Task: estimate the DFT-PBE result for CaMgRb2F6 (space group Fm-3m, no. 225).
Answer: static relative permittivity 8.2

Q: What does DFT-r2SCAN give for ordered Na0.25Li0.75NbO3 (space group C2, no. 5)?
A: The static relative permittivity is 19.8.